With PBEsol, we obtain for Mg2PCl in P-6m2, no. 187 a single-crystal elastic constant C33 of 135.9 GPa, a single-crystal elastic constant C44 of 26.98 GPa, a Poisson's ratio (Voigt–Reuss–Hill average) of 0.337, a polycrystalline longitudinal sound velocity of 5.947 km/s, a transverse wave speed cT in a polycrystalline solid of 2.950 km/s and a Debye temperature from elastic constants of 349.4 K.
With PBE, we obtain for ordered Al0.5Ga0.5As in P4/mmm, no. 123 a density ρ of 5.338 g/cm³, an average nearest-neighbor distance of 2.674 Å, a mean nearest-neighbour (NN) distance of aluminum for a coordination number of 6 of 2.677 Å and a mean nearest-neighbour (NN) distance of gallium for a coordination number of 6 of 2.677 Å.
Calculations on V4Li3NaO12 in C2, no. 5 with PBE yield an atomic volume of 14 Å3/atom.
With rSCAN, we obtain for a Cl_S center (next to 3 Cd and 3 Mg) in ZnCdMg2S4 in R-3m, no. 166 (dopant: Cl, 25%) (remark: doubtful) a total spin moment ms of the cell of 0.406 μ_B and a largest local magnetic moment (spin contribution) of 0.116 μ_B.
With r2SCAN, we obtain for a V_Hf[0] center (site 2 of 2) in Ni3Ti-type Pd3Hf (32-atom supercell) a mean radial displacement of the defect's first coordination shell (positive outward) of -0.008 Å and a largest displacement of a host atom of 0.076 Å.
Calculations on a free-standing 2D crystal of HfSSe in Cm, no. 8 (2 ML) with HSE06@PBE yield a calculated band gap Eg of 1.5 eV.
Calculations on Al6InYO12 in P1, no. 1 with MACE-MPA-0 (machine-learned potential) yield a bulk modulus K of 156 GPa.
With RPBE, we obtain for a Te_P center in PtBaP in P213, no. 198 (dopant: Te, 25%) a density of states within about 0.4 eV of the Fermi energy of 0.443 states/eV per atom.
Calculations on WSSe in Cm, no. 8 with PBE+D3(BJ) yield a lattice parameter a of 25.59 Å, a unit-cell parameter b of 3.217 Å, a unit cell dimension c of 5.568 Å, a density ρ of 8.757 g/cm³, an average nearest-neighbor distance of 2.450 Å and a lattice angle β of the conventional cell of 102.6 °.
Calculations on a V_Y[0] center in GaSc2YN4 in R3m, no. 160 (32-atom supercell) with PBE yield a mean radial displacement of the defect's first coordination shell (positive outward) of 0.120 Å and a largest displacement of a host atom of 0.139 Å.
With PBE, we obtain for Ge substituting for N (site 2 of 4) in α-Si3N4 in P31c (1 in 16) (remark: doubtful) a total spin moment ms of the cell of 0.500 μ_B and a largest local magnetic moment (spin contribution) of 0.406 μ_B.
With PW91, we obtain for a Co_Fe[0] center in LiMgPdSn-type CoFeVSi (vs. pure elements, 32 atoms/cell) (remark: doubtful: it includes the strain energy of another functional's geometry) an E_f of 0.0 eV.
With optB88-vdW, we obtain for a V_Te[0] center (site 1 of 4) in trigonal GST-147 (vs. pure elements, 36 atoms/cell) (remark: doubtful: it includes the strain energy of another functional's geometry) an E_f of 1.4 eV.
Calculations on WMoSe4 in C2/m with PBE+D3(BJ) yield an atomic volume of 20 Å3/atom.
Calculations on a (11-20) slab of ZnGeN2 (zinc germanium nitride) in R3m, no. 160 (9.7 Å thin film) with PBE yield an electron affinity χ of 5.1 eV.
With MS2, we obtain for Zn substituting for Al in RuCuAl4 in P4/mmm (12.5% Zn) a density of states within about 0.4 eV of the Fermi energy of 0.351 states/eV per atom.
Calculations on ordered Hf0.5Zr0.5O2(010) in Pc, no. 7 (5.3 Å thin film) with PBE yield an E_surf of 1.0 J/m^2.
Calculations on monoclinic zirconia(001) in P21/c, no. 14 (5.2 Å thin film) with PBEsol yield an IP of 7.1 eV.
With PW91, we obtain for a Cl_S center in FeIn2S4 (iron indium sulfide) in I41/amd, no. 141 (1 out of 16) (remark: doubtful: it includes the strain energy of another functional's geometry) a ΔE_sub of -0.5 eV.
Calculations on a free-standing 2D crystal of ordered ZrS0.5Se1.5 in Cm, no. 8 (3 ML) with rev-vdW-DF2 (remark: doubtful) yield an electron affinity χ of 5.4 eV.
With r2SCAN+rVV10, we obtain for rock-salt aluminum nitride(001) (6.1 Å thin film) an IP of 5.0 eV. Measurements on AlN (P63mc) find an ionisation energy of 9.5 eV (air-exposed epitaxial film, unchanged after sputter and anneal, synchrotron ARUPS).
Calculations on Hg3PbCd2S3Se3 in P31m, no. 157 with PBEsol (remark: doubtful) yield a hole effective mass (harmonic mean over directions) of 0.199 m₀.
With PBEsol, we obtain for the (100) surface of AgCuIn2S4 in I-4 (5.6 Å film) an electron affinity χ of 4.2 eV.
With PET-OMat-S (machine-learned potential), we obtain for a V_Sb[0] center in ordered InAs0.5Sb0.5 in P-4m2, no. 115 (vs. pure elements, 32 atoms/cell) an E_f of 1.8 eV.